At the r2SCAN+rVV10 level, fluorinated rutile GeO2(110), with 5.6 terminal F and 5.6 bridging F per nm², after adsorbing 3.7 HF per nm² (1.07 nm² cell) (remark: a rebuilt layer, which a real surface needn't reach; sensitive to the slab's thickness) shows a mean Bader charge of lifted surface Ge bonded to 1 F from the added atoms, before modification of 2.65 e, a mean Bader charge of lifted surface Ge bonded to 1 F from the added atoms, after modification of 2.70 e, a mean length of the intact back bonds to F, O before the modification (lifted surface Ge bonded to 1 F of the added atoms) of 1.872 Å and a mean length of the intact back bonds to F, O after the modification (lifted surface Ge bonded to 1 F of the added atoms) of 1.896 Å.

At the r2SCAN level, an O atom (bonded to 2 In and 1 Ga; 3.77 Å from the defect) at an O vacancy holding one H (charge +1; as H on metal; the missing O was bonded to 4 In; nearest metals In at 2.0 Å, In at 2.2 Å, In at 2.3 Å, In at 2.6 Å and In at 3.6 Å) in amorphous In-Ga oxide (In:Ga = 2:1) (remark: such values missed their lab check; a learned potential made the glass) shows a ¹⁷O NMR quadrupolar coupling parameter C_Q of -3.30 MHz and a quadrupolar asymmetry of 0.65.

At the PBE0-D3(BJ)//ωB97X-D3(BJ) level, the gas-phase ligand exchange WH2Br3 + SiH4 → WH3Br2 + SiH3Br (remark: not checked against measurements; strong spin-orbit coupling is left out) shows a reaction enthalpy ΔH_r (298 K) of 34.6 kJ/mol.

At the r2SCAN ΔSCF on r2SCAN+rVV10 geometries level, a Si atom (bonded to 3 H and N) of intact adsorbed SiH3(NiPr2) on clean Ge(100)-p(2×2) surface with asymmetric dimers (θ = 0.78 nm⁻²) (remark: not checked against measurements) shows a Si 2p3/2 BE shift from the gas-phase SiH₃(NiPr₂) value for Si with bonds to 3 H and N of -0.38 eV, an initial-state contribution to the Si 2p3/2 core-level shift relative to Si bonded to 3 H and N in gaseous SiH₃(NiPr₂) of 1.71 eV and a final-state effect on the silicon 2p3/2 binding-energy shift relative to silicon bonded to 3 H and N in gas-phase SiH₃(NiPr₂) of -2.09 eV.

According to RPBE on r2SCAN geometries, Ni substituting for Ta in tetragonal Ta₄N₅ (space group I4/m, #87) (remark: not checked against measurements) has a dissolution energy of Ni with elemental bulk Ni and Ta as reference states of 3.04 eV.

At the PBEsol on r2SCAN geometries level, one Ni atom dissolved in the fluorosilicate dielectric (SiOF) with 7% F (E_F at midgap) (remark: not checked against measurements; the glass is a bond-switching model) shows a most stable charge state of 1 e.

According to DD-r2SCAN, the complex formed by Ga substituting for In and a vacant In site in bixbyite In₂O₃ (on In bonded to 6 O at 2.19 Å on average and In bonded to 6 O at 2.19 Å on average, magnetization 3 μB per cell at charge +2 and 2 μB per cell at charge +1) (remark: the same atoms are lower as another defect; the host also self-traps holes; such values missed their lab check) has a vertical hole photoionization energy of the defect in charge state +2 of 2.28 eV.

At the r2SCAN+rVV10 level, polar orthorhombic (Pca21) ZrO2 with La on 6.25% of the cation sites and compensating vacancies on 1.56% of the O sites ((001) film at -3% biaxial strain, one quasi-random Zr30La2O63 cell) shows a mean polar displacement of the anions from their fluorite sites of 0.312 angstrom and an average in-plane stress (positive = tensile, negative = compressive) of -12.9 GPa.

At the rev-vdW-DF2 level, bilayer ZnBr₂ on ZrSe₂ (CdI₂-type, parallel, AbC AbC) (stacking sequence read from the bottom up, capital letters denote anions, lattice-matched by strain) (remark: not checked against measurements; sensitive to the choice of valence shells) shows a distance from the top atomic plane of the lower layer to the bottom atomic plane of the upper layer of 3.118 angstrom.

According to r2SCAN, Al on Y's site next to Zr on Y's site in cubic Y2O3 (space group Ia-3) (charge -1, on the Y site with 6 O at 2.25 to 2.33 Å) (remark: such values missed their lab check) has a defect-induced change in the 1s binding energy of one oxygen atom 1.1 Å from the center of the defect (initial-state model, relative to the perfect crystal) of 0.20 eV, a defect-induced change in the 1s binding energy of one oxygen atom 2.0 Å from the center of the defect (initial-state model, relative to the perfect crystal) of -0.19 eV, a defect-induced change in the 1s binding energy of one oxygen atom 2.4 Å from the center of the defect (initial-state model, relative to the perfect crystal) of -0.08 eV, a defect-induced change in the 1s binding energy of one oxygen atom 2.8 Å from the center of the defect (initial-state model, relative to the perfect crystal) of -0.05 eV, a defect-induced change in the 1s binding energy of one oxygen atom 3.1 Å from the center of the defect (initial-state model, relative to the perfect crystal) of -0.98 eV and a defect-induced change in the 1s binding energy of one oxygen atom 3.2 Å from the center of the defect (initial-state model, relative to the perfect crystal) of 0.17 eV.

At the RPBE//rev-vdW-DF2 level, the reaction Rh(CH₂CHCH₂)(CO)₂(g) + 7/2 O₃(g) → Rh(s) + 5 CO₂(g) + 5/2 H₂O(g) (remark: this method missed its lab check, putting depositions too far uphill) shows an electronic contribution to the reaction energy of -27.59 eV, a Gibbs free energy change at 200 °C for gaseous reactants and products each at 1 bar of -29.05 eV, a Gibbs free energy change at 300 °C for gaseous reactants and products each at 1 bar of -29.40 eV and a Gibbs free energy change at 400 °C for gaseous reactants and products each at 1 bar of -29.74 eV.

At the r2SCAN level, the complex formed by N substituting for O and a vacant Sc site in cubic Sc₂O₃ (charge +4, C1 symmetry, local vibrational mode: the 5th highest of 5 found about its light atoms) shows a fraction of the mode's kinetic energy on one O atom 1.28 Å from the defect N atom of 0.39, a fraction of the mode's kinetic energy on one O atom 1.25 Å from the defect N atom of 0.22, a fraction of the mode's kinetic energy on one O atom 1.23 Å from the defect N atom of 0.18 and a kinetic energy distribution (KED) fraction for the N atom in the defect of 0.17.

According to TASK on r2SCAN geometries, Si3Ge (P-4m2) with P on 0.521% of the Si sites (1.9×10²⁰ cm⁻³) (ordered alloy, periodic array of neutral dopants, site beside 4 Si, at the undoped r2SCAN lattice, site symmetry -42m, no spin-orbit coupling) (remark: not checked against measurements; another form is close in energy, and other methods may prefer it) has an rms electron–impurity matrix element times supercell volume at momentum transfer 0.40 Å⁻¹, 0.20 eV from the band edge of 25 eV Å³.

According to r2SCAN+rVV10 on rev-vdW-DF2 geometries, an ordered monolayer of the thiol C11H24S (R-SH → RS* + H*, R = undecyl, H* on a surface anion) on unpassivated (110) face of rutile-structured SnO₂ (remark: this kind of calculation missed its lab check; sensitive to the slab's thickness) has a grafting density σ with minimum energy per molecule (σ = 2.33, 3.11 or 4.66) of 2.33 molecules/nm².

According to DD-PBE0 on HSE06 geometries, C on O's site next to Sc on Hf's site in HfO2 (space group Pca21) (charge 0, spin 1/2, on the O site with 3 Hf at a mean 2.10 Å, about C1 symmetry, nucleus: Hf with 7 O at 2.03 to 2.25 Å, 4.64 Å from the atom with the most spin) (remark: this charge is never the stable one; the electron may be partly the host's own) has a spin density integrated over the atom's Voronoi cell of 0.004 electrons.

At the r2SCAN level, an In atom (bonded to 5 O; 2.68 Å from the defect) at interstitial H (charge -1; as a hydroxyl; nearest metals In at 2.4 Å, In at 2.7 Å, In at 2.7 Å, In at 3.0 Å and Ga at 3.2 Å) in amorphous In-Ga-Zn oxide (In:Ga:Zn = 3:1:1) (remark: not checked against measurements; a learned potential made the glass; the structure isn't a minimum in HSE06; it may ionize in a larger cell; metals trap two of the electrons, and in HSE06 such forms are almost never as stable as charge +1; without the cell's charged background, about 0.2 eV higher per unit of positive charge; with the core hole its sign may differ) shows an initial-state In 1s core-level binding energy shift relative to the In average in the defect-free film of 0.22 eV and an In 1s binding energy shift in the initial-state approximation, relative to the same atom without the defect of 0.23 eV.